Formula; Symmetry; Case; Functional; Remark; Result; experiment
ordered MgS0.5Te0.5; P4/mmm, #123; external pressure of 8 GPa; r2SCAN; doubtful; hole mass (harmonic mean over directions) 0.385 m_e; -
SnO; -; 2D form, under an in-plane biaxial strain of +0.8%; PBEsol; -; electron affinity 2.99 eV; -
CoGe; F-43m; -; PBEsol; -; energy of formation 0.51 eV/atom; -
Sn4Ge9C3; P3m1; -; PET-OMAD-S (machine-learned potential); -; bulk modulus 73 GPa; -
ordered InGa0.5Al0.5Se3; Cm, #8; -; MACE-MPA-0+D3(BJ) (machine-learned potential); without LO-TO splitting; top optical phonon 265 cm-1; -
CoNiGe2; Pmn21, #31; -; PBEsol; -; density of states within about 0.2 eV of the Fermi level 0.368 states/eV per atom; -
ordered Hf0.5Ti0.5NbC2; C2/m, #12; (001)-plane biaxial strain: +2.4%, cell clamped out of plane; PBEsol; -; "mean distance to the nearest neighbour 2.211 Å; shortest distance from Hf to its first shell of neighbours 2.267 Å; longest distance from Hf to its first shell of neighbours 2.302 Å"; -
ordered Hf0.4Zr0.6O2; I4/mmm, #139; ε_biax = +2% in the (001) plane; PBE; -; hole mass (harmonic mean over directions) 0.710 m_e; -
InSbSe2Te; R3m, #160; using the BiSbSe2Te cell parameters; HSE06; -; calculated band gap 0.78 eV; -
YAg; Cmcm, #63; -; r2SCAN; -; "density of states within about 0.2 eV of the Fermi level 0.796 states/eV per atom; mean Fermi velocity 3.640 10⁵ m/s; melting point 1194 K"; YAg (B2, Pm-3m): melting point = 1433 K
trigonal Te; P3121, #152; uniaxial [11-20] strain of +1.5%, laterally clamped; PBE+D3(BJ); -; "mean distance to the nearest neighbour 2.932 Å; shortest distance from Te to its first shell of neighbours 2.932 Å; longest distance from Te to its first shell of neighbours 2.936 Å"; -
cubic Ba2BiTaO6; Fm-3m, #225; +3% uniaxial deformation along [111]; PET-MAD-S 1.6 (machine-learned potential); -; volume 16.0 Å³/atom; -